With r²SCAN molecular dynamics, we obtain for a recoiling S atom in molybdenum disulphide (MoS2) (2H polytype, bonded to 3 Mo, 150-atom cell at 0 K, at r2SCAN+rVV10's lattice, kicked along [-1 0.24 0.76 0.03], 38° from pointing at a bonded neighbour, on a line that passes 0.9 Å from the S atom 3.0 Å ahead, one trajectory after a recoil of 18.8 eV) an excess potential energy over the defect-free crystal at t = 442.89 fs of 11.59 eV.